SrAs₂O₄ (#5); HSE06 hybrid DFT; calculated monolayer band gap 5.23 eV